DFT results

[r2SCAN meta-GGA] PbRa2F6 (space group Immm, No. 71): magnetic moment = 0.00 μB/atom
[r2SCAN meta-GGA] MoRbO3F (space group Cm, No. 8): magnetic moment = 0.00 μB/atom
[r2SCAN meta-GGA] NbPdGe (space group Pnma): magnetic moment = 0.00 μB/atom
[r2SCAN+rVV10] MgSn2B2O6 (space group P-3, No. 147): magnetic moment = 0.00 μB/atom
[r2SCAN meta-GGA] Sn2BaRaO6 (space group P-6m2, No. 187): magnetic moment = 0.00 μB/atom
[r2SCAN meta-GGA] In4Rh2Sc5 (space group Pbam, No. 55): magnetic moment = 0.00 μB/atom
[DFT (PBE)] KAuGeH (space group P3m1): magnetic moment = 0.00 μB/atom
[r2SCAN meta-GGA] ScC (space group Cmcm): magnetic moment = 0.00 μB/atom
[r2SCAN meta-GGA] BeTiC (space group P-6m2, No. 187): magnetic moment = 0.00 μB/atom
[r2SCAN+rVV10] Sn2TeSe3 (space group C2/m, No. 12): magnetic moment = 0.00 μB/atom
[r2SCAN meta-GGA] Sn2GaKO6 (space group C2/m, No. 12): magnetic moment = 0.00 μB/atom
[r2SCAN meta-GGA] rhombohedral trinickel diselenide: magnetic moment = 0.00 μB/atom
[r2SCAN+rVV10] Cs2I5Br (space group Cm): magnetic moment = 0.00 μB/atom
[r2SCAN meta-GGA] In2Rh (space group P4/mmm, No. 123): magnetic moment = 0.00 μB/atom
[r2SCAN meta-GGA] CoY2Ca (space group R3m, No. 160): magnetic moment = 0.00 μB/atom
[r2SCAN meta-GGA] GaRh2Li (space group Fm-3m, No. 225): magnetic moment = 0.00 μB/atom